Computed values

gaseous c-C2H4O, name: ethylene oxide by binary-encounter-Bethe (BEB) theory on Hartree-Fock orbitals with an ωB97M-V threshold (remark: not checked against measurements) -> ⟨σ_ion v⟩ for Maxwellian electrons at kT_e = 2 eV 8.5e-17 m³/s, ⟨σ_ion v⟩ for Maxwellian electrons at kT_e = 3 eV 8.1e-16 m³/s, ⟨σ_ion v⟩ for Maxwellian electrons at kT_e = 5 eV 6.1e-15 m³/s, ⟨σ_ion v⟩ for Maxwellian electrons at kT_e = 10 eV 3.7e-14 m³/s
cubic BN, Si substituting for B neighboring a N vacancy defect, charge -1, spin 1/2, about C1 symmetry, nucleus: Si with 3 N at 1.89 to 1.97 Å and 3 B at 2.00 to 2.14 Å, part of the defect, 2.14 Å from the atom with the most spin by PBEsol on HSE06 geometries -> atomic spin population (Voronoi partitioning) 0.186 electrons
amorphous In-Zn oxide (In:Zn = 2:1), mean spectrum of 8 random O atoms, defect-free, quenched sample 5, 1 eV broadening, energy scale calibrated to ZnO's measured peak by r²SCAN with a full core hole (remark: such values missed their lab check; a learned potential made the glass) -> O K-edge absorption onset at a cross section of 0.25 Mb 531.41 eV, intensity-weighted mean energy of the O K-edge absorption (528–548 eV) 538.22 eV, O K-edge absorption peak energy (single peak) 533.4 eV
the aqueous cleavage of the Y-O bond of YCl2(H2O)-OY(OH)2(H2O) (a cluster model of Y2O3) by HCl, 3 further explicit waters, etchant at 1 mol/L, its parts already together, an alternative to the lowest path found, a path on which the metal first binds the new group by PBE0-D3(BJ)/SMD//B3LYP-D4 (remark: this method missed its lab check; the metal has fewer neighbors than in many solids, so may react far more easily than its film; the metal may hold too few waters; ωB97M-V's barriers on metals are below measured ones; forms with a further bridge, which can be much lower, were left out) -> effective activation Gibbs energy at 25 °C (maximum rise above the lowest preceding minimum, reactants included) 47.1 kJ mol⁻¹